Calculated properties

compound & space group & theory & remark & formation energy referenced to the R3m phases of HfSHBr and HfTeHBr [meV/atom] \\
\hline
Hf3TeS2H3Br3 & Cm & r2SCANh & doubtful: it includes the strain energy of another functional's geometry & -0.718 \\